Simulation summary

Q: What does LDA give for α-tin monoxide?
A: The electronic density of states near the Fermi level (within about 0.2 eV) is 0.051 states/eV per atom.

Task: estimate the PBE result for InMnO3 in P6_3/mmc, #194 (cell parameters taken from InCoO3).
Answer: electronic density of states near the Fermi level (within about 0.2 eV) 0.167 states/eV per atom and DOS spin polarization near E_F -15.32 %